GGA-PBEsol run on Ir₂O₂F₃ in C2/c, (001) face, 10.8 Å slab finished: work function Φ = 6.26 eV
DFT-LDA run on HfTa₂Te₆ in C2/m, 2D sheet, 1 monolayer finished: work function Φ = 4.85 eV
r2SCAN meta-GGA run on Zr3RhN, (110) film, about 9 Å thick (on the ordered crystal's own axes) finished: work function Φ = 3.29 eV
GGA-PBEsol run on Ir₅Rh₄ in I4/mmm, (001) face, 3.8 Å slab finished: work function Φ = 5.52 eV